First-principles data

1. pristine Ta(110), ordered monolayer of the phosphonic acid C4H11O3P (R-PO(OH)2 → RPO3* + H2, R = butyl): BEEF-vdW on rev-vdW-DF2 geometries (remark: this kind of calculation missed its lab check) packing density with the lowest energy per molecule among 3.72, 4.35 and 5.21 3.72 molecules/nm²
2. Mo(110)/BCC Ta(110) coincidence interface doped with Hf, solute substituted into the most open Mo site, one per 0.63 nm², 9:8 surface cells matched, rotation angle 19.5°, Ta strains 1.1% and 1.1%: r2SCAN (remark: not checked against measurements; an idealized interface, with no sites tried inside the Ta; an atom of the conductor has entered the other material) E_seg relative to a substitutional site in bulk Mo (negative if bound) 1.02 eV
3. Sb substituting for Si at the coincidence interface of tetragonal MoSi2(110) with two sheets of graphene, one solute atom per 0.71 nm², matched at 4:13 surface cells, rotated by 13.9°, graphene strained by 2.1% and 1.8%: r2SCAN+rVV10 (remark: the same calculation in r2SCAN missed its lab check; an idealized interface, with no sites tried inside the graphene) Rice-Wang change in work of separation per solute atom, solute on the MoSi₂ fracture surface (negative if embrittling) -0.76 eV, change in Griffith work of interfacial separation due to the solute, per unit area, solute on the MoSi₂ free surface after cleavage -0.17 J/m²
4. a single Sn adatom on monolayer h-BN: PBEsol (remark: the same calculation in r2SCAN+rVV10 missed its lab check on barriers) adatom migration barrier for hopping in the most favorable direction 0.263 eV
5. the reaction ZrI4* + AlI2* → AlI3* + ZrI3* on Al-terminated D023-ZrAl3(110): rev-vdW-DF2 (remark: this method puts whole depositions too far uphill) reaction energy E_rxn, non-interacting separate adsorbates 0.35 eV
6. gas-phase abstraction Pt(CH3)2(cod) + NH2 → Pt(cyclo[CH2CH2CHCHCH2CHCHCH])(CH3)2 + NH3, cod: 1,5-cyclooctadiene: PW6B95-D3(BJ)//ωB97X-D3(BJ) (remark: the same calculation in ωB97M-V missed its lab check on transition metals' reaction enthalpies) enthalpy of reaction at 298 K -81.0 kJ/mol
7. zinc-blende gallium(III) antimonide, substitutional Be impurity at the Ga site next to a Ga-on-Sb antisite defect, charge -1, C3v symmetry, local vibrational mode: the highest of 2 found about its light atoms, 2-fold degenerate: HSE06 at r2SCAN's lattice ω_harm (64-site cell, 1 k-point) 510 cm^-1
8. monoclinic hafnium(IV) oxide, substitutional Y impurity at the Hf site next to the Li interstitial, charge -1, spin 1/2, about C1 symmetry, nucleus: Y with 7 O at 2.16 to 2.33 Å, part of the defect, 3.51 Å from the atom with the most spin: PBEsol on HSE06 geometries (remark: this charge is never the stable one) ∫(ρ↑ − ρ↓) dV over the atom's Voronoi cell 0.002 electrons
9. V_Ge center in the near-interface region of SiO₂-on-Si₀.₅Ge₀.₅(001) with Si₀.₅Ge₀.₅ strained in plane to Si, z = 3.7 Å into Si₀.₅Ge₀.₅, with z = 0 at interface 1, site surrounded by 1 Ge and 3 Si nearest neighbours: TASK (remark: one site in one model; shallow levels aren't counted) preferred charge state in the p-type limit (Fermi level at the Si₀.₅Ge₀.₅ VBM) 0.00 e, thermodynamically stable charge state at EF = E_CBM in Si₀.₅Ge₀.₅ -2 e
10. C substituting for Si at the coincidence interface of B20 CoSi(001) with bcc Ta(110), one solute atom per 1.15 nm², matched at 6:15 surface cells, rotated by 1°, Ta strained by 2.7% and -3.2%: PBEsol (remark: the same calculation in r2SCAN missed its lab check; an idealized interface, with no sites tried inside the Ta; a lower structure may exist; a lower, rearranged form isn't counted; the interface was relaxed in a higher electronic state; the conductor would break within itself first) Rice-Wang change in work of separation per solute atom, solute on the CoSi fracture surface (negative if embrittling) 1.40 eV
11. a single Pd adatom on bare α-quartz SiO2(0001), closed by siloxane bridges: rev-vdW-DF2 (remark: the same calculation in r2SCAN+rVV10 missed its lab check on metal adatoms) adsorption energy relative to the free atom (negative = bound) -0.418 eV
12. gaseous TiCl2(NMe2)2, name: dichlorobis(dimethylamido)titanium: G0W0@ωB97X-D3(BJ)//ωB97X-D3(BJ) (remark: not checked against measurements) negative of the energy of occupied level 7 relative to vacuum, counted from the highest, degenerate levels grouped 12.3 eV, negative of the energy of occupied level 8 relative to vacuum, counted from the highest, degenerate levels grouped 12.3 eV, negative of the energy of occupied level 9 relative to vacuum, counted from the highest, degenerate levels grouped 13.7 eV, negative of the energy of occupied level 10 relative to vacuum, counted from the highest, degenerate levels grouped 14.4 eV, negative of the energy of occupied level 11 relative to vacuum, counted from the highest, degenerate levels grouped 15.6 eV, negative of the energy of occupied level 12 relative to vacuum, counted from the highest, degenerate levels grouped 15.9 eV
13. fully strained Al₀.₂₅Ga₀.₇₅N epilayer on GaN(0001), N atom (bonded to 1 Al at 1.90 Å and 3 Ga at 1.95 to 2.00 Å; 3.1 Å from the defect's centre; 1.6 Å into the Al0.25Ga0.75N from the interface at the N face (000-1) of GaN) at an N vacancy (charge 0; spin moment 1 μB; 1.6 Å into the Al0.25Ga0.75N from the interface at the N face (000-1) of GaN) in a stack: PBEsol ΔSCF on HSE06 geometries (remark: atoms' shifts narrowly missed their lab check; one small model of the interface; the alloy is an ordered stand-in) initial-state contribution to the N 1s core-level shift relative to the same atom without the defect 0.15 eV, final-state (screening) contribution to the N 1s binding energy shift relative to the same atom in the defect-free structure -0.16 eV
14. amorphous In-Ga-Zn oxide (In:Ga:Zn = 3:1:1), Ga atom (bonded to 4 O; 3.73 Å from the defect) at interstitial H (charge +1; as a hydroxyl; nearest metals Zn at 2.4 Å, In at 2.6 Å, In at 2.7 Å, In at 2.8 Å and In at 3.4 Å): r2SCAN (remark: such values missed their lab check; a learned potential made the glass) ⁷¹Ga C_Q -17.0 MHz, EFG tensor asymmetry 0.18
15. a-GaZnO (Ga:Zn = 1:1), O atom (of a hydroxyl; neighbours Zn at 2.05 Å (which has 4 O), Ga at 2.08 Å (5 O), Zn at 2.15 Å (4 O); H at 0.978 Å; 0.98 Å from the defect) at interstitial H (charge +1; as a hydroxyl; nearest metals Zn at 2.4 Å, Ga at 2.4 Å, Zn at 2.4 Å, Ga at 2.6 Å and Zn at 3.0 Å), 1 eV smearing, energy calibration from the experimental ZnO peak position: r2SCAN with half a core hole (remark: not checked against measurements; a learned potential made the glass) absolute height of the 1st of 2 peaks in the oxygen K-edge absorption spectrum 1.60 Mb, O K-edge absorption cross section at the 2nd of 2 peaks 0.41 Mb
16. interstitial O near the a-Al₂O₃/a-InGa₃Zn₂O₈ interface, 2.2 Å from interface 1 inside amorphous InGa₃Zn₂O₈, coordinated by 1 Al + 1 In + 1 Zn in the +2 charge state and by 2 Al + 1 Ga + 1 Zn in the -2 state: HSE06 (remark: one site in one model; shallow levels aren't counted; includes a wider rearrangement of the stack; the defect moves or rebonds away from this site; its depth differs with its charge) q(EF = E_VBM), a-InGa₃Zn₂O₈ 2 e, stable charge state with the Fermi level at the conduction band minimum of a-InGa₃Zn₂O₈ -2 e